DFT results

RPA+ on r²SCAN's orbitals gives C(i) diffusion in cuprite copper(I) oxide (q=0) (remark: In r2SCAN the search met a form with two or more host atoms on other elements' sites, 1.3 eV under the path's top; this method missed its lab check) a 3D migration barrier of 1.85 eV.